With vdW-DF-cx, we obtain for monoclinic IrMnCaO₄ (P2/m, no. 10) (remark: doubtful: the cell and its end members may not have kept one structure) a formation energy referenced to the Cmmm phases of Ca₂IrO₄ and Mn₂IrO₄ of -38.49 meV/atom.